Simulation summary

r2SCAN run on Fe3CoB4 (Pm) finished: theoretical band gap = 0.00 eV
r2SCAN+rVV10 run on AlCuTeSe (Cc) finished: formation energy = -0.55 eV per atom
r2SCAN run on L12-ordered PtFe3 finished: formation energy = -0.15 eV per atom
r2SCAN run on Fe11MoSm(010) slab (Imm2) finished: surface energy = 2.25 J/m²